At the r²SCAN level, BeCd₃S₄ (I4̄2m, No. 121) (remark: signs depend on the cell's orientation) shows a d14 coefficient for second-harmonic generation of -11.7 pm/V.
At the r²SCAN level, hexagonal Al₂CaO₄ (remark: signs depend on the cell's orientation) shows a d33 coefficient for second-harmonic generation of 0.37 pm/V and a d31 coefficient for second-harmonic generation of 0.00 pm/V.
According to r²SCAN, O₄PTlZn (P2₁, No. 4) (remark: signs depend on the cell's orientation) has a d22 coefficient for second-harmonic generation of 2.62 pm/V, a d23 coefficient for second-harmonic generation of -1.24 pm/V, a d16 coefficient for second-harmonic generation of -0.72 pm/V and a d14 coefficient for second-harmonic generation of 0.26 pm/V.
According to r²SCAN, luzonite-type Ga₃InN₄ (remark: signs depend on the cell's orientation) has a d14 coefficient for second-harmonic generation of 1.51 pm/V.
According to r²SCAN, SSeW (P6̄m2, No. 187) (remark: signs depend on the cell's orientation) has a d22 coefficient for second-harmonic generation of -12.5 pm/V.
According to r²SCAN, Ca₂N₅TaW (Cmc2₁, No. 36) (remark: signs depend on the cell's orientation) has a d31 coefficient for second-harmonic generation of -18.6 pm/V, a d33 coefficient for second-harmonic generation of 9.16 pm/V and a d32 coefficient for second-harmonic generation of -1.37 pm/V.
At the r²SCAN level, AsMgPSn (Cc, No. 9) (remark: signs depend on the cell's orientation) shows a d32 coefficient for second-harmonic generation of 76.1 pm/V, a d31 coefficient for second-harmonic generation of -74.5 pm/V, a d11 coefficient for second-harmonic generation of 12.3 pm/V, a d12 coefficient for second-harmonic generation of -5.42 pm/V, a d13 coefficient for second-harmonic generation of -4.71 pm/V and a d33 coefficient for second-harmonic generation of 1.54 pm/V.
According to r²SCAN, Ag₂HO₄P (P3₁12, No. 151) (remark: signs depend on the cell's orientation) has a d22 coefficient for second-harmonic generation of -1.33 pm/V.
According to r²SCAN, MgZnTe2 (I-42d) (remark: signs depend on the cell's orientation) has a d14 coefficient for second-harmonic generation of 25.5 pm/V.
At the r²SCAN level, rhombohedral CsGeCl3 (R3m) (remark: signs depend on the cell's orientation) shows a d33 coefficient for second-harmonic generation of 12.6 pm/V, a d31 coefficient for second-harmonic generation of 3.98 pm/V and a d22 coefficient for second-harmonic generation of 1.16 pm/V.
At the r²SCAN level, LaO₄ScSr (Cmc2₁, No. 36) (remark: signs depend on the cell's orientation) shows a d32 coefficient for second-harmonic generation of -1.45 pm/V, a d33 coefficient for second-harmonic generation of 0.79 pm/V and a d31 coefficient for second-harmonic generation of -0.13 pm/V.
At the r²SCAN level, Au₂BaSe₄Sn (I222, No. 23) (remark: signs depend on the cell's orientation) shows a d14 coefficient for second-harmonic generation of -23.8 pm/V.
At the r²SCAN level, CdZnSi2P4 (I-4) (remark: signs depend on the cell's orientation) shows a d14 coefficient for second-harmonic generation of 66.8 pm/V and a d31 coefficient for second-harmonic generation of -1.57 pm/V.
At the r²SCAN level, AsS₃Tl₃ (R3m, No. 160) (remark: signs depend on the cell's orientation) shows a d31 coefficient for second-harmonic generation of -26.8 pm/V, a d22 coefficient for second-harmonic generation of -11.0 pm/V and a d33 coefficient for second-harmonic generation of 9.60 pm/V.
At the r²SCAN level, BiCaO₃ (R3, No. 146) (remark: signs depend on the cell's orientation) shows a d22 coefficient for second-harmonic generation of 13.4 pm/V, a d33 coefficient for second-harmonic generation of -7.79 pm/V, a d31 coefficient for second-harmonic generation of 6.80 pm/V and a d11 coefficient for second-harmonic generation of 4.49 pm/V.
According to r²SCAN, GeNa₂O₃ (Cmc2₁, No. 36) (remark: signs depend on the cell's orientation) has a d31 coefficient for second-harmonic generation of 0.24 pm/V, a d32 coefficient for second-harmonic generation of 0.06 pm/V and a d33 coefficient for second-harmonic generation of 0.05 pm/V.
At the r²SCAN level, BeS₂Zn (R3m, No. 160) (remark: signs depend on the cell's orientation) shows a d33 coefficient for second-harmonic generation of 7.56 pm/V, a d22 coefficient for second-harmonic generation of -3.85 pm/V and a d31 coefficient for second-harmonic generation of -2.32 pm/V.
According to r²SCAN, As₆O₁₁Sr₂ (P1, No. 1) (remark: signs depend on the cell's orientation) has a d16 coefficient for second-harmonic generation of 0.28 pm/V, a d13 coefficient for second-harmonic generation of -0.22 pm/V, a d31 coefficient for second-harmonic generation of 0.12 pm/V and a d12 coefficient for second-harmonic generation of -0.11 pm/V.
According to r²SCAN, Ag₂MgSiTe₄ (I4̄2m, No. 121) (remark: signs depend on the cell's orientation) has a d14 coefficient for second-harmonic generation of -79.6 pm/V.
According to r²SCAN, Ga2Te5 (Cc) (remark: signs depend on the cell's orientation) has a d33 coefficient for second-harmonic generation of 318 pm/V, a d31 coefficient for second-harmonic generation of 197 pm/V, a d11 coefficient for second-harmonic generation of -10.9 pm/V, a d32 coefficient for second-harmonic generation of 0.84 pm/V, a d13 coefficient for second-harmonic generation of -0.76 pm/V and a d12 coefficient for second-harmonic generation of -0.47 pm/V.